Computed values

Q: What does rev-vdW-DF2 give for adsorbed CCHC on Rh(111) with preadsorbed CH3C at 4.0 per nm² (slab cell with a surface area of 1.01 nm²)?
A: The shortest C-Rh distance (adsorbate C, surface Rh) is 1.94 Å, the adsorbate C–C bond length is 1.45 Å and the r(C–H) within the adsorbate is 1.10 Å.

Q: What does r2SCAN with a full core hole give for an O atom (neighbours In at 2.01 Å (which has 5 O), In at 2.06 Å (5 O), In at 2.12 Å (6 O); 2.94 Å from the defect) at an O vacancy (charge +2; the missing O was bonded to 4 In; nearest metals In at 2.5 Å, In at 2.6 Å, In at 2.6 Å, In at 2.8 Å and In at 3.3 Å) in amorphous In2O3 (remark: such values missed their lab check; a learned potential made the glass)?
A: The chemical shift of the O K absorption edge onset vs. the same atom with the defect absent is -0.07 eV and the defect-induced shift of the same atom's O K-edge absorption centroid is 0.32 eV.

Q: What does r2SCAN with semicore states give for an O atom (bonded to 2 In and 2 Zn at 2.00 to 2.26 Å) in amorphous multicomponent oxide with In, Ga and Zn cations in a mole ratio of 1:1:2 (pristine, quenched model 4) (remark: such values missed their lab check; a learned potential made the glass)?
A: The ¹⁷O NMR quadrupolar coupling parameter C_Q is 4.21 MHz.

Task: estimate the transition-state theory on r2SCAN+rVV10 result for 1-hexyne adsorbed on non-crystalline HfO2 with 6.7 surface OH groups per square nanometer (in-plane cell area 1.19 nm²) (remark: not checked against measurements; one patch of a glass that a learned potential made).
Answer: Arrhenius activation energy of molecular desorption at 250 °C 0.89 eV, log10(A_des / s⁻¹) for molecular desorption at 250 °C 17.1, log10 of the molecular desorption rate constant in s⁻¹ at 150 °C 6.5, log10 of the molecular desorption rate constant in s⁻¹ at 250 °C 8.5, log10 of the molecular desorption rate constant in s⁻¹ at 350 °C 9.9 and log10 of the molecular desorption rate constant in s⁻¹ at 450 °C 10.9

Task: estimate the PBE0-D3(BJ) result for gaseous Hf(OH)4.
Answer: dipole moment μ 0.01 D, HOMO energy, E_HOMO -8.64 eV, calculated H-L gap 8.15 eV, ZPVE 127.1 kJ mol⁻¹, S°(298 K) 417 J/(mol K) and harmonic frequency of the strongest IR band 4024 1/cm

Q: What does HSE06-D3(BJ)//r2SCAN+rVV10 give for the reaction BuSH → SBu* + H* (by S-H scission, opening one of the surface's Si-Ge bonds; BuSH = butanethiol) on Si0.5Ge0.5(100), with OH on each dimer's Si and H on its Ge, on alternate sides of the row (1.22 nm² cell) (remark: r2SCAN+rVV10 missed its lab check on barriers; one random arrangement of the alloy)?
A: The activation barrier relative to the adsorbed state is 1.26 eV and the E_TS − E(separated reactants) is 0.52 eV.

Q: What does r²SCAN give for the B20 CoSi(001)/O/B20 CoSi(001) junction with 2.6 O atoms/nm² (from bottom to top, no twist between close-packed directions) (remark: an idealized interface)?
A: The net Bader charge per unit area of the O is -4.3 e/nm².

Q: What does transition-state theory on HSE06-D3(BJ)//r2SCAN+rVV10 with a CCSD(T) cluster correction give for the etch step (*O)2SiF2 + FNO(g) → (*O)SiF3 + *ONO (FNO breaking the Si-O back bond; once the site has reacted with 1 HF) on F-terminated α-cristobalite SiO2(101) (4.9 F nm⁻²) (A_cell = 1.63 nm²) (remark: r2SCAN+rVV10 missed its lab check on barriers; a lower path may exist)?
A: The log10 of the forward rate per vacant site (s⁻¹) from the gas at a reactant partial pressure of 1 Torr and 25 °C is -9.8, the log10 of the forward rate per vacant site (s⁻¹) from the gas at a reactant partial pressure of 1 Torr and 250 °C is -5.3, the log10 of the forward rate per vacant site (s⁻¹) from the gas at a reactant partial pressure of 1 Torr and 600 °C is -2.8 and the base-10 logarithm of the first-order rate constant in s⁻¹ for reaction of the adsorbed reactant at 25 °C is -1.4.

Q: What does r2SCAN + SOC + Boltzmann transport with a constant mean free path give for hexagonal YCuPb (P63mc) (r2SCAN-relaxed structure) (remark: not checked against measurements)?
A: The three-axis average of the transverse orbital MR at a field-mean free path product of 100 T nm is 1.6 %, the three-axis average of the transverse orbital MR at a field-mean free path product of 1000 T nm is 80 %, the orbital Δρ_∥/ρ_0 averaged over three axes at Bℓ = 100 T·nm is 0.39 % and the orbital Δρ_∥/ρ_0 averaged over three axes at Bℓ = 1000 T·nm is 7.3 %.

Q: What does B2GP-PLYP-D3(BJ)//ωB97X-D3(BJ) give for the gas-phase dissociative ionization e⁻ + Se(tBu)Cl → SeCl + tBu⁺ + 2 e⁻ (remark: not checked against measurements)?
A: The thermochemical threshold E_th(0 K) is 9.24 eV.

Task: estimate the PBE0-D3(BJ) result for gaseous Mo(NtBu)2(OiPr)2.
Answer: r(Mo-N) between the central atom and the ligand 1.730 Å, r(Mo-O) between the central atom and the ligand 1.887 Å, central Mo atomic charge from intrinsic atomic orbitals 1.54 e and Bader partial charge on the Mo centre 2.45 e

Q: What does ωB97M-V/SMD//B3LYP-D4 with 12 explicit outer waters give for aqueous F⁻ (singlet)?
A: The mean total intrinsic atomic orbital (IAO) charge of the outer-shell waters is -0.35 e.